DFT results

## InGaAl2P4 (P-4m2)
PBE results
lowest ω_opt(Γ) (< 0 if imaginary): 70.92 cm⁻¹

## hexagonal diamond silicon (P6_3/mmc), +4.5% biaxial strain in (0001), no Poisson relaxation
LDA results
lowest ω_opt(Γ) (< 0 if imaginary): 99.29 cm⁻¹